With GGA-PBEsol, we obtain for AgAlSiTe2Se2 (C2) a hole eff. mass (directional harmonic avg.) of 0.277 m₀, a G_VRH of 19.18 GPa, a Hill Young's modulus E_H of 48.80 GPa, a highest zone-center phonon frequency of the computed cell of 381.9 1/cm, an enthalpy of mixing ΔH_mix from the I-4 end members AgAlSiTe4 and AgAlSiSe4 of 12.74 meV atom⁻¹ and a Poisson's ratio (Voigt–Reuss–Hill average) of 0.272.
With TASK, we obtain for Mg2CuAlSe4 (I-42m) (remark: doubtful) a hole eff. mass (directional harmonic avg.) of 1.722 m₀.
With HSE06, we obtain for Li3TaSSe3 (R3m) (remark: doubtful) a hole eff. mass (directional harmonic avg.) of 1.583 m₀.
With WC, we obtain for In4AlP5 (I-4m2) a hole eff. mass (directional harmonic avg.) of 0.175 m₀.
Calculations on In4AlP3As2 (R3m) with r²SCAN yield a hole eff. mass (directional harmonic avg.) of 0.157 m₀.
With GGA-PBEsol, we obtain for SrCaZnBiAs (Cmc21) (remark: doubtful: the gap is so narrow that the bands may be inverted) a hole eff. mass (directional harmonic avg.) of 0.071 m₀.
Calculations on InAl2PAs2 (I-4m2) with GGA-PBEsol yield a hole eff. mass (directional harmonic avg.) of 0.202 m₀, a G_VRH of 35.71 GPa, a Hill Young's modulus E_H of 91.73 GPa, a second-order elastic constant C11 of 127.3 GPa and a second-order elastic constant C12 of 32.35 GPa.
With GGA-PBEsol, we obtain for Mg2Si2P3Sb (C2) a hole eff. mass (directional harmonic avg.) of 0.287 m₀, a G_VRH of 27.09 GPa, a Hill Young's modulus E_H of 71.38 GPa, a Poisson's ratio (Voigt–Reuss–Hill average) of 0.318 and a longitudinal sound velocity v_l (polycrystalline) of 5.879 km/s.
With r²SCAN, we obtain for CaPbGa2O5 (calcium lead gallium oxide) (Cm) a hole eff. mass (directional harmonic avg.) of 1.357 m₀, a G_VRH of 51.94 GPa, a Hill Young's modulus E_H of 137.9 GPa, a highest zone-center phonon frequency of the computed cell of 773.4 1/cm, a Poisson's ratio (Voigt–Reuss–Hill average) of 0.327 and a longitudinal sound velocity v_l (polycrystalline) of 5.501 km/s.
With r²SCAN+rVV10, we obtain for LuTiNO2 (I212121) a hole eff. mass (directional harmonic avg.) of 0.871 m₀.
Calculations on Ba3S2Se (P-3m1) with r²SCAN yield a hole eff. mass (directional harmonic avg.) of 0.675 m₀.
Calculations on Mg4TaPN6 (Cm) with GGA-PBEsol yield a hole eff. mass (directional harmonic avg.) of 1.649 m₀, a G_VRH of 64.18 GPa, a Hill Young's modulus E_H of 166.8 GPa, a Poisson's ratio (Voigt–Reuss–Hill average) of 0.299 and a longitudinal sound velocity v_l (polycrystalline) of 7.051 km/s.
With r²SCAN, we obtain for Cu2CaGeSe4 (I-42m) a hole eff. mass (directional harmonic avg.) of 0.750 m₀.
With HSE06, we obtain for CsRb2NbSe3Te (Cm) a hole eff. mass (directional harmonic avg.) of 1.668 m₀.
With r²SCAN+D3(BJ)-ATM, we obtain for CaTlO6Br (P312) (remark: doubtful) a hole eff. mass (directional harmonic avg.) of 3.918 m₀.
With GGA-PBEsol, we obtain for LuInP2O8 (I-4m2) (remark: doubtful) a hole eff. mass (directional harmonic avg.) of 2.859 m₀.
With GGA-PBEsol, we obtain for SnSi3GeO9 (C2) (remark: doubtful) a hole eff. mass (directional harmonic avg.) of 4.013 m₀.
With HSE12, we obtain for CsRb5Cl2Br4 (C2/m) a hole eff. mass (directional harmonic avg.) of 1.854 m₀, a G_VRH of 6.84 GPa, a Hill Young's modulus E_H of 17.46 GPa, a highest zone-center phonon frequency of the computed cell of 111.0 1/cm, an enthalpy of mixing ΔH_mix from the Immm end members Cs3ClBr2 and Rb3ClBr2 of 2.705 meV atom⁻¹ and a Poisson's ratio (Voigt–Reuss–Hill average) of 0.276.
With r²SCAN, we obtain for In5P4As (I-4m2) a hole eff. mass (directional harmonic avg.) of 0.140 m₀, a G_VRH of 33.44 GPa, a Hill Young's modulus E_H of 85.84 GPa, a second-order elastic constant C11 of 118.4 GPa and a second-order elastic constant C12 of 28.49 GPa.
Calculations on Cu3YAl2O6 (copper yttrium aluminum oxide) (C2/m) with WC (remark: doubtful) yield a hole eff. mass (directional harmonic avg.) of 2.801 m₀.
With r²SCAN, we obtain for BaSrAs2 (barium strontium arsenide) (P-6m2) a hole eff. mass (directional harmonic avg.) of 0.731 m₀.
Calculations on In2SSe2 (Cm) with TM yield a hole eff. mass (directional harmonic avg.) of 0.935 m₀.
Calculations on Mg2TaN3 (magnesium tantalum nitride) (C2/c) with optB86b-vdW yield a hole eff. mass (directional harmonic avg.) of 0.604 m₀.
Calculations on HfZr4Se10 (hafnium zirconium selenide) (P-3m1) with rVV10 (remark: doubtful: the gap is so narrow that the bands may be inverted) yield a hole eff. mass (directional harmonic avg.) of 0.414 m₀.